* WTiSiGe3 (C2): MS0 D(E) averaged from about 0.2 eV below to about 0.2 eV above E_F 0.358 states/eV per atom
* ScHfRuPt (F-43m): MACE-MPA-0 (machine-learned potential) (remark: without LO-TO splitting) highest optical phonon frequency at Γ 232 cm⁻¹
* W2IrPt (Pmm2): PET-OMat-S (machine-learned potential) lowest zone-center optical phonon frequency (negative if imaginary) 97.34 cm⁻¹
* YSi2Ge2 (P-3m1): HSE06 hybrid DFT (remark: doubtful: it includes the strain energy of another functional's geometry) heat of formation -0.12 eV per atom
* BaZn2Si2 (P-3m1): DFT-LDA average volume per atom 22.0 A^3/atom
* Ba2LaSbO6 (Fm-3m): r2SCAN-L calculated smallest direct gap 4.468 eV
* RbTaO3 (Cmmm): SevenNet-0+D3(BJ) (machine-learned potential) (remark: without LO-TO splitting) highest optical phonon frequency at Γ 753 cm⁻¹
* Ba2HfZrN4 (I-4): MACE-MPA-0+D3(BJ) (machine-learned potential) max. Γ phonon freq. (computed cell) 738.4 cm⁻¹
* Sc2ZnIn (P4/mmm): SevenNet-l3i5 (machine-learned potential) C44 26.64 GPa, Poisson's ratio (Voigt–Reuss–Hill average) 0.373, polycrystalline longitudinal sound velocity 3.986 km s⁻¹, transverse elastic wave velocity in the polycrystal 1.795 km s⁻¹, Debye temperature from elastic constants 219.2 K
* SrTa2Pt2 (I4/mmm): r2SCAN meta-GGA D(E) averaged from about 0.2 eV below to about 0.2 eV above E_F 0.508 states/eV per atom, isotropically averaged Drude plasma energy 4.191 eV, in-plane Drude plasma frequency 4.163 eV, Drude plasma energy ħω_p along the c axis 4.245 eV, ρ_0λ averaged over transport directions 16.34 10⁻¹⁶ Ω m², bulk resistivity × MFP, basal plane 17.14 10⁻¹⁶ Ω m²
* SiTe2 (I-42d): r2SCAN meta-GGA C33 27.90 GPa, C44 19.98 GPa, Poisson's ratio (Voigt–Reuss–Hill average) 0.230, polycrystalline longitudinal sound velocity 2.693 km s⁻¹, transverse elastic wave velocity in the polycrystal 1.595 km s⁻¹, Debye temperature from elastic constants 161.4 K
* SrS2 (C2/c): r2SCAN meta-GGA ρ 3.266 g/cm3, mean nearest-neighbour (NN) spacing 2.413 angstrom, cell length a 9.083 angstrom, length of lattice vector b 4.562 angstrom, c lattice constant 8.475 angstrom, β (conventional cell) 118.5 degrees